* SiI2 adsorbed on Co/Si-terminated CoSi(100): optB88-vdW//rev-vdW-DF2 (remark: the same calculation in rev-vdW-DF2 missed its lab check; some starts fell apart, so it may be short-lived) adsorption energy (negative if bound) -3.42 eV, formation energy (against HI(g), SiH4(g) and H2(g)) -3.55 eV